First-principles data

compound  space group  theory  remark  barrier to splitting gaseous N2 by a learned potential, which relaxed the structures [eV]  barrier to splitting adsorbed N2 by a learned potential, which relaxed the structures [eV]  transition-state energy for splitting N2 by a learned potential, which relaxed the structures [eV]  energy of N2's fragments side by side by a learned potential, which relaxed the structures [eV]
(111) HfIr3 surface  No. 221  PET-MAD, on structures that it relaxed and DFT didn't  on (111), next to Hf and Ir  0.90  1.85  0.90  -0.16